Computed values

Crystal; Case; Method; Remark; Energy relative to 2 perovskite SrSnO3 + 1 rock-salt SrO [meV per formula unit]
Sr₃Sn₂O₇ member of the Ruddlesden-Popper homologous series; fully relaxed; r²SCAN+rVV10; not checked against measurements; -106.9